Computed values

At the GGA-PBEsol level, rhombohedral Br3Cu (R-3m, #166) shows a volume per atom of 25.3 A^3/atom. According to r2SCAN-L, NbRu2In (Fm-3m) has a volume per atom of 16.2 A^3/atom. According to r²SCAN, orthorhombic LaNi (Cmcm, #63) (+2% isotropic strain within the (001) plane) has a volume per atom of 23.1 A^3/atom. At the GGA-PBEsol level, rhombohedral B2BaO6Sc (R-3, #148) shows a volume per atom of 12.9 A^3/atom.